Calculated properties

decomposition of adsorbed CCHCCHC to adsorbed CCHC and adsorbed CHC on the Ni(111) surface
functional: rev-vdW-DF2
remark: not checked against measurements
reaction energy for separately adsorbed reactants and products: 0.48 eV

amorphous SiO$_{2}$ with 4.1 OH per 100 Å² of surface, reaction O-H* + HfCl4 → O-HfCl3* + HCl at a full inhibitor layer of (3-aminopropyl)triethoxysilane (bound by APTES + H* → SiC7H18NO2* + C2H6O; 1.4 per nm²), 1.45 nm² surface unit cell
functional: ωB97M-V//r²SCAN+rVV10
remark: not checked against measurements; one patch of a glass that a learned potential made; the slab has a lower form
ΔE$_{r}$ for non-interacting reactants going to non-interacting products: -0.70 eV

amorphous Ta$_{2}$O$_{5}$ with 4.7 OH per 100 Å² of surface, reaction O-H* + Hf(MeCp)2Me(OMe) → O-Hf(MeCp)2Me* + MeOH (Hf(MeCp)2Me(OMe) = methoxo(methyl)bis(methylcyclopentadienyl)hafnium), 1.27 nm² surface unit cell
functional: ωB97M-V//r²SCAN+rVV10
remark: not checked against measurements; one patch of a glass that a learned potential made; the slab has a lower form
ΔE, separated reactants → adsorbed products: -1.52 eV
ΔE$_{r}$ for non-interacting reactants going to non-interacting products: -1.34 eV
desorption energy of the gaseous by-product: 0.18 eV

reaction WHCp2* → WCp2* + H* on W(110)
functional: optB88-vdW//rev-vdW-DF2
remark: this method puts whole depositions too far uphill
reaction energy for separately adsorbed reactants and products: -0.13 eV

conversion of adsorbed CH$_{2}$CC and adsorbed oxygen into adsorbed CHCC and adsorbed OH on Mo(110)
functional: rev-vdW-DF2
remark: not checked against measurements
reaction energy for separately adsorbed reactants and products: 0.71 eV

CNH(ads) → NH(ads) + C(ads) on mixed-terminated (Al/Ni) NiAl(110)
functional: rev-vdW-DF2
remark: not checked against measurements
reaction energy for separately adsorbed reactants and products: -0.33 eV

the reaction CHCCHCC* → CCCHCC* + H* on Al/Rh-terminated RhAl(110)
functional: RPBE//rev-vdW-DF2
remark: not checked against measurements
reaction energy for separately adsorbed reactants and products: 0.32 eV

conversion of adsorbed CH$_{3}$CH$_{2}$OH and adsorbed chlorine into adsorbed CH$_{3}$CH$_{2}$O and adsorbed HCl on Ir(111)
functional: RPBE//rev-vdW-DF2
remark: not checked against measurements
reaction energy for separately adsorbed reactants and products: 1.25 eV

splitting of chemisorbed Al(C$_{2}$H$_{5}$)$_{3}$Cl into adsorbed Al(C$_{2}$H$_{5}$)$_{3}$ and a chlorine adatom on Al-terminated θ-CuAl$_{2}$(001)
functional: rev-vdW-DF2
remark: this method puts whole depositions too far uphill
reaction energy for separately adsorbed reactants and products: -0.07 eV

SiBr$_{2}$Cl$_{2}$* → SiBr$_{2}$Cl* + Cl* on C49 TiSi$_{2}$(021) (Si-terminated, a < c < b setting)
functional: RPBE//rev-vdW-DF2
remark: not checked against measurements
reaction energy for separately adsorbed reactants and products: -0.67 eV

a-SiCN:H with 21 at.% H (modeled as Si$_{46}$N$_{32}$C$_{26}$H$_{28}$), reaction Si-H + H2O → Si-OH + H2 of one molecule with one Si-H bond, single typical site, bond length 1.49 Å, target Si coordination: 1 H, 1 N, 2 C, leaving H coordination: 1 Si
functional: PBE0-D3(BJ) on r²SCAN+rVV10 geometries
remark: the same calculation in r2SCAN+rVV10 missed its lab check on reaction energies; the glass is a bond-switching model; other bonds change too; this glass's gap and easiest reactions may be those of defects
reaction energy E$_{rxn}$ (w.r.t. the isolated molecule and bare glass, by-product outgassed, negative if downhill): -0.81 eV

Si$_{2}$* → 2 Si* on the Al-terminated (110) surface of Al$_{3}$Ti
functional: optB88-vdW//rev-vdW-DF2
remark: not checked against measurements
reaction energy for separately adsorbed reactants and products: -0.15 eV